{"compound": "AlScGe", "space_group": "I4/mmm", "system": "(001) surface, film 13.7 angstroms in thickness", "method": "r2SCAN+rVV10", "remark": "doubtful: it includes the strain energy of another functional's geometry", "surface formation energy [J m⁻²]": 1.12}
{"compound": "AlCoFe4", "space_group": "P4/mmm", "system": "(101) surface, film 10.7 angstroms in thickness", "method": "PET-OMat-S (machine-learned potential)", "surface formation energy [J m⁻²]": 2.33}
{"compound": "CrAs2", "space_group": "C2/m", "system": "(110) surface, film 8.8 angstroms in thickness", "method": "LDA", "remark": "doubtful: it includes the strain energy of another functional's geometry", "surface formation energy [J m⁻²]": 1.36}
{"compound": "SrPdCuAsSb", "space_group": "P4/nmm", "system": "(100) surface, 9.0 Å film", "method": "vdW-DF3-opt1", "remark": "doubtful: it includes the strain energy of another functional's geometry", "surface formation energy [J m⁻²]": 0.84}
{"compound": "CuCa2O2Cl2", "space_group": "I4/mmm", "system": "(100) surface, film 7.6 angstroms in thickness", "method": "r²SCAN", "surface formation energy [J m⁻²]": 0.82}
{"compound": "LaCaPTe", "space_group": "R3m", "system": "(11-20) surface, film 10.8 angstroms in thickness", "method": "r²SCAN", "surface formation energy [J m⁻²]": 0.95}
{"compound": "Ti5S4", "space_group": "I4/m", "system": "(110) surface, film 13.2 angstroms in thickness", "method": "HSE06", "remark": "doubtful: it includes the strain energy of another functional's geometry", "surface formation energy [J m⁻²]": 0.64}
{"compound": "InCsBr3", "space_group": "P-1", "system": "(010) surface, film 22.5 angstroms in thickness", "method": "LDA", "remark": "doubtful: it includes the strain energy of another functional's geometry", "surface formation energy [J m⁻²]": 0.13}
{"compound": "MgS2", "space_group": "Pa-3", "system": "(001) surface, 15.2 Å film", "method": "PBEsol", "surface formation energy [J m⁻²]": 0.47}
{"compound": "Ir4RuY5", "space_group": "P4/mmm", "system": "(101) surface, film 13.3 angstroms in thickness", "method": "GAM", "remark": "doubtful: it includes the strain energy of another functional's geometry", "surface formation energy [J m⁻²]": 2.11}
{"compound": "In2AlN3", "space_group": "P-3m1", "system": "(10-10) surface, 10.9 Å film", "method": "PET-OMat-S (machine-learned potential)", "surface formation energy [J m⁻²]": 1.58}
{"compound": "Rh3V", "space_group": "Pm-3m", "system": "(311) surface, film 6.8 angstroms in thickness", "method": "HSE12s", "remark": "doubtful: it includes the strain energy of another functional's geometry", "surface formation energy [J m⁻²]": 2.83}
{"compound": "Zn3NiY", "space_group": "P21/m", "system": "(010) surface, film 8.0 angstroms in thickness", "method": "r²SCAN", "surface formation energy [J m⁻²]": 1.30}
{"compound": "Ga3RhSc3Si2", "space_group": "P-62m", "system": "(10-10) surface, film 22.6 angstroms in thickness", "method": "HSE12", "remark": "doubtful: it includes the strain energy of another functional's geometry", "surface formation energy [J m⁻²]": 1.43}
{"compound": "ReAcMgO6", "space_group": "P312", "system": "(11-20) surface, film 5.2 angstroms in thickness", "method": "HSE06", "remark": "doubtful: it includes the strain energy of another functional's geometry", "surface formation energy [J m⁻²]": 0.71}
{"compound": "InZnScMg", "space_group": "F-43m", "system": "(110) surface, film 21.6 angstroms in thickness", "method": "r²SCAN", "surface formation energy [J m⁻²]": 0.91}
{"compound": "TiNbSb", "space_group": "I4mm", "system": "(100) surface, 7.0 Å film", "method": "PBEsol", "surface formation energy [J m⁻²]": 1.98}
{"compound": "RuTaLiSi", "space_group": "F-43m", "system": "(110) surface, film 10.6 angstroms in thickness", "method": "r2SCAN+SOC", "surface formation energy [J m⁻²]": 2.29}
{"compound": "Ag2TeI4", "space_group": "I4/m", "system": "(100) surface, film 12.0 angstroms in thickness", "method": "LDA", "remark": "doubtful: it includes the strain energy of another functional's geometry", "surface formation energy [J m⁻²]": 0.29}
{"compound": "GaCoZr2", "space_group": "P21/m", "system": "(110) surface, film 9.1 angstroms in thickness", "method": "PET-OMat-S (machine-learned potential)", "surface formation energy [J m⁻²]": 1.88}
{"compound": "SnTi4C2Se", "space_group": "P-6m2", "system": "(11-20) surface, film 4.8 angstroms in thickness", "method": "r²SCAN", "surface formation energy [J m⁻²]": 2.00}
{"compound": "NbAu2Ag", "space_group": "P4/mmm", "system": "(110) surface, 6.1 Å film", "method": "LDA", "remark": "doubtful: it includes the strain energy of another functional's geometry", "surface formation energy [J m⁻²]": 1.97}
{"compound": "ordered Mg0.75Zn0.25O", "space_group": "Imm2", "system": "(100) surface, film 5.2 angstroms in thickness", "method": "vdW-DF-C09", "remark": "doubtful: it includes the strain energy of another functional's geometry", "surface formation energy [J m⁻²]": 1.49}
{"compound": "SnRh2Y", "space_group": "P63/mmc", "system": "(10-10) surface, film 7.7 angstroms in thickness", "method": "AM05", "remark": "doubtful: it includes the strain energy of another functional's geometry", "surface formation energy [J m⁻²]": 1.81}